crystal	space group	method	long-wavelength refractive index	ε_inf	real refractive index (589 nm)	long-wavelength birefringence	Δn(589 nm)	direct absorption edge (α = 1 μm⁻¹) [eV]
Cu₂ZnSiSeS₃	Cm, monoclinic	r²SCAN shifted to the HSE06 gap	2.56	6.53	2.73	0.092	0.104	2.38